Calculated properties

WC predicts that nickel diphosphide [Pnnm] has a D(E) averaged from about 0.2 eV below to about 0.2 eV above EF of 0.257 states/eV per atom.
r2SCAN predicts that As1 Cu2 La1 Si1 [I4mm] has a D(E) averaged from about 0.2 eV below to about 0.2 eV above EF of 0.258 states/eV per atom, a direction-averaged Drude plasma frequency of 3.033 eV, a basal-plane Drude plasma energy ħω_p of 3.289 eV, a bare c-axis plasma frequency ωp,c of 2.442 eV, a direction-averaged ρλ of 31.94 10⁻¹⁶ Ω m² and a bulk resistivity × MFP, basal plane of 27.97 10⁻¹⁶ Ω m².
rSCAN predicts that As1 Ga2 Ti6 [P-62m] has a D(E) averaged from about 0.2 eV below to about 0.2 eV above EF of 0.741 states/eV per atom.
HSE06 gives Rh3NiGa2 [P-3m1] (+2.25% shear strain between [0001] and [11-20]) a D(E) averaged from about 0.2 eV below to about 0.2 eV above EF of 0.182 states/eV per atom, a spin polarization ratio near the Fermi energy of -14.70 %, a maximum atom-resolved spin moment of 1.383 μ_B, a strain-induced change in total energy of 1.910 meV atom⁻¹ and a shear component of the stress tensor of 2.038 GPa.